{"compound": "Ti(CH2)Cl3 on Si-terminated C54-TiSi2(111)", "method": "rev-vdW-DF2", "minimum bond length from adsorbed-species titanium to surface silicon [Å]": 2.88, "shortest Ti(adsorbate)–Ti(surface) bond length [Å]": 3.00, "minimum bond length from adsorbed-species carbon to surface silicon [Å]": 1.87, "minimum bond length from adsorbed-species carbon to surface titanium [Å]": 2.31, "Ti–C bond distance in the adsorbate [Å]": 2.29, "length of the longest C-H bond within the adsorbed species [Å]": 1.11}